{"compound": "Cs2AgVS4", "space_group": "Fddd", "method": "r²SCAN-L", "theoretical band gap [eV]": 1.5}
{"compound": "Sr2InNbO6", "space_group": "P21/c", "method": "HSE06+D3", "theoretical band gap [eV]": 5.5}